Simulation summary

formula, space group, theory, volume per atom [Å^3/atom]
EuRu4Ni5Si4, I4/mcm, PBE+U, 13.8